Simulation summary

B2GP-PLYP-D3(BJ)//ωB97X-D3(BJ) predicts that gaseous RuClBr⁺ (quartet, cation of: bromochlororuthenium) has an electronic energy difference (sextet minus quartet) of 0.05 eV. r²SCAN-D4//ωB97X-D3(BJ) predicts that gaseous RuS⁻ (quartet, anion of: ruthenium monosulfide) has an electronic energy difference (sextet minus quartet) of 0.34 eV. B2GP-PLYP-D3(BJ)//ωB97X-D3(BJ) gives gaseous CoO(OH)⁺ (quartet, cation of: hydroxooxocobalt) (remark: a ground state's spin is unsure) an electronic energy difference (sextet minus quartet) of 0.03 eV. PBE0-D3(BJ)//ωB97X-D3(BJ) predicts that gaseous RuCl(OH)⁺ (quartet, cation of: chloro(hydroxo)ruthenium) has an electronic energy difference (sextet minus quartet) of 0.26 eV.